DFT results

Crystal & Case & Method & Remark & Result \\
\hline
adsorbed (CH3)3In on a bare TiC(100) surface & non-dissociative adsorption, θ = 0.82 nm⁻² & rev-vdW-DF2 & the same calculation in r2SCAN+rVV10 missed its lab check; at best metastable, as a reacted form is lower in r2SCAN+rVV10 & adsorption energy (negative if bound) -1.21 eV \\
hydroxylated monoclinic HfO2(001) (7.6 bridging OH per nm²) with adsorbed AsH3 & non-dissociative adsorption, θ = 0.95 nm⁻² & HSE06-D3//r2SCAN+rVV10 & not checked against measurements & adsorption energy (negative if bound) -0.58 eV \\
C2H6 adsorbate on Si(111) with a complete Si–Cl termination layer & non-dissociative adsorption, θ = 0.87 nm⁻² & ωB97M-V//r2SCAN+rVV10 & not checked against measurements & adsorption energy (negative if bound) -0.19 eV \\
NH3 adsorbed on the Ir(211) surface with 1.6 preadsorbed acetylacetonate ligands per nm² & 1.82 nm² cell, acac: acetylacetonate & RPBE//rev-vdW-DF2 & the same calculation in rev-vdW-DF2 missed its lab check on clean surfaces; the layer rearranges into a lower form than its reference; the search may have missed a lower arrangement of the layer & adsorption energy (negative if bound) -0.86 eV \\
HF adsorbed on Si-terminated TaSi2(10-12) precovered with 15.7 F per nm² & 1.53 nm² cell & RPBE//rev-vdW-DF2 & the same calculation in rev-vdW-DF2 missed its lab check on clean surfaces; the surface itself rearranges; the layer rearranges into a lower form than its reference; the layer has a lower arrangement that the search missed; the search may have missed a lower arrangement of the layer; may include a further rebuilding of the surface & adsorption energy (negative if bound) 0.02 eV; change in adsorption energy from the clean surface (positive if weaker) 0.10 eV \\
adsorbed MoO2Cl2 on Mo(321) with preadsorbed CO at 7.2 per nm² & simulation cell of 1.11 nm² in the surface plane & r2SCAN+rVV10//rev-vdW-DF2 & the same calculation in rev-vdW-DF2 missed its lab check on clean surfaces; the layer rearranges into a higher form than its reference, and a lower one may exist; it may split as it lands & adsorption energy (negative if bound) -4.75 eV \\
H2O(ads) on Rh(111) at a preadsorbed hfac coverage of 1.3 nm⁻² & 1.57 nm² cell, hfac: hexafluoroacetylacetonate & RPBE//rev-vdW-DF2 & the same calculation in rev-vdW-DF2 missed its lab check on clean surfaces & adsorption energy (negative if bound) -0.50 eV \\
Si2H6 on the fluorinated anatase TiO2(101) surface, terminal F 5.2 nm⁻², bridging F 5.2 nm⁻² & non-dissociative adsorption, θ = 0.86 nm⁻² & RPBE-D3//r2SCAN+rVV10 & not checked against measurements; at best metastable, as a reacted form is lower in r2SCAN+rVV10 & adsorption energy (negative if bound) -0.31 eV \\
H2O adsorbed on Si-terminated Mo3Si(110) precovered with 17.7 O per nm² & simulation cell of 1.35 nm² in the surface plane & optB88-vdW//rev-vdW-DF2 & the same calculation in rev-vdW-DF2 missed its lab check on clean surfaces; the surface itself rearranges; the layer rearranges into a lower form than its reference; the layer has a lower arrangement that the search missed; may include a further rebuilding of the surface & adsorption energy (negative if bound) -1.88 eV \\
acetylacetone (enol) adsorbed on hydroxylated tetragonal SrTiO3(001), SrO-ended, with 3.3 OH that bridge two Sr and 3.3 lattice OH per nm² & non-dissociative adsorption, θ = 0.83 nm⁻² & r2SCAN+rVV10 & not checked against measurements; the real surface's reconstruction is left out; the surface is metastable, as it has a lower form; at best metastable, as a reacted form is lower in r2SCAN+rVV10; a bond of the surface opens & adsorption energy (negative if bound) -1.35 eV \\
AlMe2(OiPr) adsorbed on hydroxylated wurtzite ZnO(0001), with 5.6 bridging OH per nm² & coverage 0.92 per nm², intact & r2SCAN+rVV10 & not checked against measurements; the slab has an unscreened polarization field; counts from the monomer, though the vapour can be largely dimers; a bond of the surface opens & adsorption energy (negative if bound) -3.08 eV \\
AlI3 adsorbed on Al/Ni-terminated NiAl(110) precovered with 3.0 (EtCp) per nm² & 1.64 nm² cell & r2SCAN+rVV10//rev-vdW-DF2 & the same calculation in rev-vdW-DF2 missed its lab check on clean surfaces; an adsorbed state may be short-lived; it may split as it lands & adsorption energy (negative if bound) -1.69 eV \\
C2H4 adsorbed on α-cristobalite SiO2(101) with 4.9 F per nm² & coverage 0.61 per nm², intact & ωB97M-V//r2SCAN+rVV10 & not checked against measurements & adsorption energy (negative if bound) -0.26 eV \\
CO on the Al/Rh-terminated (110) surface of RhAl at an initial Cl coverage of 4.0 atoms nm⁻² & simulation cell of 1.01 nm² in the surface plane & RPBE//rev-vdW-DF2 & the same calculation in rev-vdW-DF2 missed its lab check on clean surfaces & adsorption energy (negative if bound) -1.38 eV; change in adsorption energy from the clean surface (positive if weaker) 0.15 eV \\
AlH(CH3)2 adsorbed on Al-terminated Al3Ti(110) precovered with 3.6 CH3CH(CH3)O per nm² & 1.4 nm² cell & rev-vdW-DF2 & this method missed its lab check on clean surfaces; the layer rearranges into a higher form than its reference, and a lower one may exist; an adsorbed state may be short-lived & adsorption energy (negative if bound) -0.73 eV \\
CoCp2 adsorbed on bare MgO(100) & non-dissociative adsorption, θ = 0.71 nm⁻² & RPBE-D3//r2SCAN+rVV10 & not checked against measurements & adsorption energy (negative if bound) -0.61 eV \\
MoI4 adsorbed on Si-terminated tetragonal MoSi2(112) precovered with 4.0 N(CH3)2 per nm² & 1.24 nm² cell & RPBE//rev-vdW-DF2 & the same calculation in rev-vdW-DF2 missed its lab check on clean surfaces; it may split as it lands & adsorption energy (negative if bound) 0.59 eV \\
SiMe3(NMe2) adsorbed on Ge(111), with one H on each top Ge atom & non-dissociative adsorption, θ = 0.80 nm⁻² & ωB97M-V//r2SCAN+rVV10 & not checked against measurements & adsorption energy (negative if bound) -0.47 eV \\
Ru(C2H5)Cp(CO)2 adsorbed on Ru(10-15) precovered with 1.8 (Cp) per nm² & 1.69 nm² cell & r2SCAN+rVV10//rev-vdW-DF2 & the same calculation in rev-vdW-DF2 missed its lab check on clean surfaces & adsorption energy (negative if bound) -3.55 eV \\
CO adsorbed on Ni-terminated δ-Ni2Si(100) (axes b < a < c) precovered with 5.7 CO per nm² & simulation cell of 1.05 nm² in the surface plane & RPBE//rev-vdW-DF2 & the same calculation in rev-vdW-DF2 missed its lab check on clean surfaces & adsorption energy (negative if bound) -1.06 eV; change in adsorption energy from the clean surface (positive if weaker) 0.45 eV \\
N adsorbed on the clean a-Al2O3 surface & θ = 0.90 nm⁻² & r2SCAN+rVV10 & not checked against measurements; one small patch, and a learned potential made the glass & adsorption energy (negative if bound) -1.22 eV; adsorption energy (against half a free N2 molecule) 3.58 eV \\
Al(C2H5)I2* on Al/Cu-terminated η2-CuAl(001), Miller indices in the b < c < a setting & - & RPBE//rev-vdW-DF2 & the same calculation in rev-vdW-DF2 missed its lab check & adsorption energy (negative if bound) -1.28 eV; formation energy (against Al(s), CH4(g), HI(g) and H2(g)) -1.60 eV \\
atomic I adsorbate on the Si termination of NbSi2(10-12) after preadsorption of O to an areal density of 11.7 atoms/nm² & simulation cell of 1.53 nm² in the surface plane & optB88-vdW//rev-vdW-DF2 & the same calculation in rev-vdW-DF2 missed its lab check on clean surfaces; the surface itself rearranges; the layer rearranges into a higher form than its reference, and a lower one may exist; the layer has a lower arrangement that the search missed; may include a further rebuilding of the surface & adsorption energy (negative if bound) -2.13 eV; change in adsorption energy from the clean surface (positive if weaker) 0.64 eV \\
EtCOOH adsorbed on bare monoclinic ZrO2(-111) & non-dissociative adsorption, θ = 0.75 nm⁻² & r2SCAN+rVV10 & at best metastable, as a reacted form is lower in r2SCAN+rVV10; a bond of the surface opens & adsorption energy (negative if bound) -1.90 eV \\
H2O2 adsorbed on fluorinated bixbyite In2O3(111) with 3.4 bridging F per nm² & non-dissociative adsorption, θ = 0.56 nm⁻² & ωB97M-V//r2SCAN+rVV10 & not checked against measurements & adsorption energy (negative if bound) -1.27 eV \\
PH3 on the fluorinated (111) surface of bixbyite Y2O3 carrying 9.3 F atoms per nm² & non-dissociative adsorption, θ = 0.52 nm⁻² & r2SCAN+rVV10 & not checked against measurements; one of several forms of this termination & adsorption energy (negative if bound) -0.51 eV \\
SiH2I2 on unpassivated In0.5Ga0.5As(110) & non-dissociative adsorption, θ = 0.69 nm⁻² & ωB97M-V//r2SCAN+rVV10 & the same calculation in r2SCAN+rVV10 missed its lab check; the alloy is an ordered stand-in; at best metastable, as a reacted form is lower in r2SCAN+rVV10 & adsorption energy (negative if bound) -0.98 eV \\
Ta(CH3)3Cl2 adsorbed on Al-terminated Al3Ta(110) precovered with 7.2 CH3 per nm² & 1.4 nm² cell & RPBE//rev-vdW-DF2 & the same calculation in rev-vdW-DF2 missed its lab check on clean surfaces; the layer has a lower arrangement that the search missed & adsorption energy (negative if bound) 0.29 eV \\
NH2 on the bare nickel (100) surface & non-dissociative adsorption, θ = 1.04 nm⁻² & RPBE & the same calculation in r2SCAN+rVV10 missed its lab check & adsorption energy (negative if bound) -2.75 eV \\
HCl on the Si-terminated PtSi(011) surface (axes b < a < c) with a precoverage of 6.3 Cl per nm² & simulation cell of 1.58 nm² in the surface plane & rev-vdW-DF2 & this method missed its lab check on clean surfaces & adsorption energy (negative if bound) -0.16 eV; change in adsorption energy from the clean surface (positive if weaker) 0.08 eV \\
EtSH adsorbed on GaN(0001), with three F for every four top Ga atoms & non-dissociative adsorption, θ = 0.95 nm⁻² & r2SCAN+rVV10 & not checked against measurements; the slab has an unscreened polarization field; a bond of the surface opens & adsorption energy (negative if bound) -1.91 eV \\
AsH3 adsorbed on fluorinated rutile SnO2(110), with 4.7 terminal F and 4.7 bridging F per nm² & coverage 0.78 per nm², intact & ωB97M-V//r2SCAN+rVV10 & not checked against measurements; depends on the slab's thickness & adsorption energy (negative if bound) -0.27 eV \\